Computed values

vdW-DF2 predicts that SrMn$_2$As$_2$ (space group #164) (remark: in its own antiferromagnetic order) has a magnetic moment of 0.0 μB per atom.

revTPSS predicts that Ti$_3$GeC$_2$ (space group #194) has a magnetic moment of 0.0 μB per atom.

r²SCAN+rVV10 gives pyrophanite (manganese(II) titanate) (space group #148) (remark: in its own antiferromagnetic order) a magnetic moment of 0.0 μB per atom.

vdW-DF3-opt2 gives Ba$_4$Ru$_3$O$_{10}$ (space group #64) (remark: in its own antiferromagnetic order) a magnetic moment of 0.0 μB per atom.